Simulation summary

[PBEsol] copper (Cu) (No. 225), atomic hydrogen adsorbed on the (111) surface, unreconstructed, with the A step (close-packed, with a square microfacet), on the vicinal (557) surface with terraces 12.4 Å wide, one H per 7.6 Å of step, with H at the step, in an hcp hollow, bonded to 2 Cu of the step's edge and 1 Cu of the terrace: height relative to the unrelaxed step edge = 0.91 Å, Δx from the unrelaxed step edge (+x towards the lower terrace) = -0.70 Å, minimum H-Cu distance = 1.72 Å